Calculated properties

Q: What does r2SCAN+rVV10 give for a Pca2_1 ZrO$_2$ (001) slab in vacuum (6 cation layers) (polar axis c, each 1 by 2 cell of 53 Å² takes up 2 OH⁻ on the positive face and as many H⁺ on the negative, and has 1 O vacancy plus mid-film doping with 2 Nd for Zr) (remark: not checked against measurements; includes a rearrangement of a face)?
A: The Nd incorporation energy from hexagonal Nd$_2$O$_3$ with monoclinic ZrO$_2$ formed is 0.010 eV per Nd.